{"compound": "InGaZnO₄ (amorphous, low density, 5.53 g/cm³)", "system": "O atom (neighbours In at 2.08 Å (which has 4 O), In at 2.18 Å (5 O), In at 2.28 Å (6 O), In at 2.33 Å (5 O); 2.65 Å from the defect) at an O vacancy (charge +2; the missing O was bonded to 3 In and 1 Ga; nearest metals In at 1.7 Å, Ga at 2.5 Å, In at 2.5 Å, In at 2.6 Å and Zn at 3.0 Å), spectral broadening 1 eV, measured ZnO peak used as the energy calibration standard", "method": "LAK with a full core hole on r²SCAN geometries", "remark": "such values missed their lab check; a learned potential made the glass; includes a lasting rearrangement of the glass", "O K-edge XANES onset energy at σ = 0.25 Mb [eV]": 531.36, "O K-edge XAS centroid (528–548 eV) [eV]": 538.01, "energy of the 1st of 2 peaks in the oxygen K-edge X-ray absorption spectrum [eV]": 532.7, "photon energy of O K-edge absorption peak 2 of 2 [eV]": 537.2}